At the DFT-PBEsol level, a freestanding sheet of MoSSe (remark: doubtful) shows an electron affinity of 4.32 eV.

According to DFT-PBEsol, ScCu3In2O6 [#12] (biaxial ε∥ = +1.6%, (001) plane) has a calculated band gap of 1.10 eV.

According to DFT-PBEsol, FeCoNi2 [#25] (biaxial ε∥ = -2.4%, (100) plane) has a net moment of 1.36 μB/atom.

According to DFT (LDA), AsS [P63mc] has a density of states within about 0.2 eV of the Fermi level of 0.763 states/eV per atom and a mean Fermi velocity of 3.633 10⁵ m/s.